wurtzite GaN, (Al_Ga–Li_Ga) defect complex, charge 0, spin 1, about C1 symmetry, nucleus: Ga with 4 N at 1.93 to 1.95 Å, 1.95 Å from the atom with the most spin, the higher in isotropic coupling's size of 2 such
functional: DD-PBE0 on HSE06 geometries
remark: the isotropic part lacks core polarization
gallium-69 contact hyperfine constant: -49.7 MHz
anisotropic part (A∥ − a_iso)/2 of the ⁶⁹Ga hyperfine interaction: 0.85 MHz

β-Ga2O3, (Zn_Ga–Li_i) defect complex, charge +2, spin 1, on the Ga site with 4 O at a mean 1.84 Å, about Cs symmetry, nucleus: Ga with 4 O at 1.83 to 1.86 Å, 3.25 Å from the atom with the most spin
functional: r2SCAN on HSE06 geometries
remark: the isotropic part lacks core polarization; in a test radical the isotropic part was over 25% off the all-electron value
gallium-69 contact hyperfine constant: -29.1 MHz
anisotropic part (A∥ − a_iso)/2 of the ⁶⁹Ga hyperfine interaction: 0.61 MHz

zinc blende AsGa (space group F-43m), Ta_Ga, charge 0, spin 1, about Td symmetry, nucleus: Ga with 4 As at 2.45 to 2.46 Å, 4.04 Å from the atom with the most spin, mean of 12 alike
functional: HSE
remark: the isotropic part lacks core polarization
gallium-69 contact hyperfine constant: 76.4 MHz
anisotropic part (A∥ − a_iso)/2 of the ⁶⁹Ga hyperfine interaction: 2.31 MHz